Simulation summary

Compound, Space group, System, Method, Remark, Result
ZnSO4, #216, at 6 GPa, PET-OMat-S (machine-learned potential), -, lowest zone-center optical phonon frequency (negative if imaginary) -177.6 1/cm
GaAlO3, #167, on the lattice of InAlO3, GGA-PBE, -, electron effective mass m* 0.25 m_0
BaSrTi2O6, P4/mmm, at 1.5 GPa, rev-vdW-DF2, -, atomic volume 12.4 Å3/atom
ordered Sn0.25Si0.75O2, #5, -, WC, -, calculated Eg^dir 3.502 eV
lacunar spinel Mo4GaSe8, -, "+1% biaxial strain in the (111) plane, other dimensions held", GGA-PBEsol, "doubtful: the cells may differ in a second way, such as a distortion that only some of them made, so their differences needn't come from the stated change", nearest-neighbor distance averaged over all atoms 2.446 angstrom; shortest Ga–neighbor distance in the first coordination shell 2.428 angstrom; longest Ga–neighbour distance in the first coordination sphere 2.432 angstrom
Cs2LiSbBr6, P4/mmm, -, SevenNet-0 (machine-learned potential), -, atomic volume 37.5 Å3/atom
rock-salt ScS, Fm-3m, -, PET-OMat-S (machine-learned potential), -, G_VRH 39.90 GPa; VRH Young's modulus 105.3 GPa; elastic stiffness coefficient c11 219.9 GPa; elastic stiffness coefficient c12 36.07 GPa; elastic stiffness coefficient c44 21.03 GPa; Poisson's ratio (Voigt–Reuss–Hill average) 0.320
CoAl, P213, +1.5% biaxial strain in the (111) plane, GGA-PBEsol, -, "near-Fermi-level density of states (DOS, window half-width ≈ 0.2 eV) 0.815 states/eV per atom; strain energy per atom 4.907 meV atom⁻¹; mean in-plane stress σ∥ (positive = tensile) 4.366 GPa"
PdNi, #166, -1.5% biaxial strain in the (0001) plane, CHGNet 0.3.0 (machine-learned potential), -, strain energy per atom 5.730 meV atom⁻¹; mean in-plane stress σ∥ (positive = tensile) -4.525 GPa
GdB12, Fm-3m, "+2% uniaxial strain along [110], other dimensions held", GGA-PBEsol, -, net magnetic moment μ 0.53 μ_B/atom
MoWS2Se2, #187, +1.5% biaxial strain in the (0001) plane, DFT-LDA, -, electron effective mass m* 0.36 m_0
ordered Cd0.8Zn0.2O, #139, -, GGA-PBE, -, ΔHf -1.03 eV per atom
W3ReSe8, P-6m2, at 1.5 GPa, rVV10, -, calculated band gap Eg 0.00 eV
γ-P3N5, Imm2, -3.6% uniaxial strain along [001], GGA-PBEsol, without LO-TO splitting, highest phonon wavenumber at q = 0 (without LO–TO splitting) 1162 1/cm
La3Mn3Al2C2, #115, -, GGA-PBEsol, -, ΔHf 0.21 eV per atom
cubic antiperovskite Ni3ZnN, -, on the lattice of Mn3ZnN, SCAN, -, net magnetic moment μ 0.00 μ_B/atom
Pb3CGe2, #119, -, DFT-LDA, -, "near-Fermi-level density of states (DOS, window half-width ≈ 0.2 eV) 0.289 states/eV per atom; G_VRH 18.57 GPa; VRH Young's modulus 50.04 GPa; elastic stiffness coefficient c11 74.33 GPa; elastic stiffness coefficient c12 45.74 GPa; elastic stiffness coefficient c13 44.85 GPa"
Mg3CdSnSiO8, #160, -, GGA-PBEsol, -, K0 153 GPa
NiPdRh4S8, #216, -2.4% biaxial strain in the (001) plane, GGA-PBE, -, atomic volume 16.7 Å3/atom
InOCl, -, two-dimensional (2D) nanosheet, GGA-PBE, -, EA 4.58 eV
In2SbAlN4, #82, -, PW91, -, atomic volume 15.7 Å3/atom
Cs2CuF4, #139, on the lattice of Cs2AgF4, GGA-PBEsol, "doubtful: the cells may be in different spin or electronic states, so their differences needn't come from the stated change", net magnetic moment μ 0.14 μ_B/atom
SrTi2SnO6, P4/mmm, -, HSE, -, calculated band gap Eg 2.54 eV
CoNiF4, #65, +3.6% shear strain between [001] and [010], GGA-PBEsol, -, net magnetic moment μ 0.17 μ_B/atom